DFT results

compound	system	functional	remark	C_Q (e²qQ/h) of ¹⁷O [MHz]
amorphous InGaZnO$_4$	O atom (bonded to 1 In and 2 Ga; 3.51 Å from the defect) at interstitial H (charge +1; as a hydroxyl; nearest metals Ga at 2.5 Å, In at 2.6 Å, In at 2.7 Å, In at 2.9 Å and Ga at 2.9 Å)	LAK on r²SCAN geometries	such values missed their lab check; a learned potential made the glass; includes a lasting rearrangement of the glass; the sign means little, as η is near 1	-2.76